Simulation summary

| formula | space group | case | functional | result |
|---|---|---|---|---|
| B-Ta2O5 | C2/c | Pt on Ta's site | r²SCAN | nearest-neighbour Pt–O distance, charge state 0 1.90 angstrom; off-center distance of the Pt dopant, charge state 0 0.17 angstrom; nearest-neighbour Pt–O distance, charge state -1 1.96 angstrom; off-center distance of the Pt dopant, charge state -1 0.18 angstrom; nearest-neighbour Pt–O distance, charge state -2 1.97 angstrom; off-center distance of the Pt dopant, charge state -2 0.16 angstrom |
| ZnInGaO4 | No. 160 | point defect Pt_Ga | HSE06 | nearest-neighbour Pt–O distance, charge state +2 1.88 angstrom; off-center distance of the Pt dopant, charge state +2 0.10 angstrom; nearest-neighbour Pt–O distance, charge state +1 1.97 angstrom; off-center distance of the Pt dopant, charge state +1 0.01 angstrom; nearest-neighbour Pt–O distance, charge state 0 1.99 angstrom; off-center distance of the Pt dopant, charge state 0 0.23 angstrom |